DFT results

- a-In–Ga–Zn–O with cation ratio In:Ga:Zn = 5:1:3, O atom (neighbours Zn at 2.02 Å (which has 5 O), In at 2.03 Å (5 O), In at 2.05 Å (6 O)), sample 5, generated by quenching, no defect introduced, smeared by 1 eV, energy axis anchored to the peak position measured for ZnO: r2SCAN with a full core hole (remark: such values missed their lab check; a learned potential made the glass) onset of the O K-edge absorption (where the cross-section reaches 0.25 Mb) 531.30 eV, centroid of the O K-edge absorption (over 528 to 548 eV) 538.23 eV, peak energy of the O K-edge absorption (1st of 3 peaks) 532.8 eV, peak energy of the O K-edge absorption (2nd of 3 peaks) 536.4 eV, peak energy of the O K-edge absorption (3rd of 3 peaks) 539.7 eV
- a-In–Ga–Zn–O with cation ratio In:Ga:Zn = 2:1:3, O atom (neighbours Ga at 1.86 Å (which has 4 O), Zn at 1.99 Å (4 O), Zn at 2.09 Å (4 O), In at 2.18 Å (6 O)), sample 7, generated by quenching, no defect introduced, smeared by 1 eV, energy axis anchored to the peak position measured for ZnO: r2SCAN with a full core hole (remark: such values missed their lab check; a learned potential made the glass) onset of the O K-edge absorption (where the cross-section reaches 0.25 Mb) 532.75 eV, centroid of the O K-edge absorption (over 528 to 548 eV) 538.24 eV, peak energy of the O K-edge absorption (the only peak) 535.1 eV
- amorphous InGaZnO4 (cooled at 270 K/ps), O atom (neighbours Zn at 1.89 Å (which has 4 O), Zn at 1.90 Å (4 O), Zn at 1.99 Å (4 O), Zn at 2.10 Å (5 O)), defect-free, quenched sample 6, 1 eV broadening, energy scale calibrated to ZnO's measured peak: LAK with a full core hole on r2SCAN geometries (remark: such values missed their lab check; a learned potential made the glass) onset of the O K-edge absorption (where the cross-section reaches 0.25 Mb) 531.84 eV, centroid of the O K-edge absorption (over 528 to 548 eV) 538.82 eV, peak energy of the O K-edge absorption (1st of 3 peaks) 534.0 eV, peak energy of the O K-edge absorption (2nd of 3 peaks) 536.0 eV, peak energy of the O K-edge absorption (3rd of 3 peaks) 543.4 eV
- amorphous In-Ga mixed oxide with a molar In-to-Ga ratio of 1:5, O atom (neighbours Ga at 1.83 Å (which has 4 O), Ga at 1.87 Å (4 O), Ga at 1.87 Å (4 O)), sample 8, generated by quenching, no defect introduced, smeared by 1 eV, energy axis anchored to the peak position measured for ZnO: r2SCAN with half a core hole (remark: such values missed their lab check; a learned potential made the glass) onset of the O K-edge absorption (where the cross-section reaches 0.25 Mb) 533.09 eV, centroid of the O K-edge absorption (over 528 to 548 eV) 539.54 eV, peak energy of the O K-edge absorption (the only peak) 538.3 eV